First-principles data

1. Ag$_2$NiPdF$_6$ (P$\bar{1}$, no. 2): r²SCAN+U shear modulus 13.6 GPa, elastic modulus 37.7 GPa, Poisson's ratio σ 0.39, volumetric mass density 6.13 g/cc, hydrostatic bulk modulus 51.7 GPa, universal anisotropy 2.2
2. Ti$_2$CrFeIr$_2$Al$_2$ (P$\bar{4}$m2, no. 115): r2SCAN meta-GGA shear modulus 107 GPa, elastic modulus 269 GPa, Poisson's ratio σ 0.26, volumetric mass density 9.60 g/cc, hydrostatic bulk modulus 185 GPa, universal anisotropy 0.48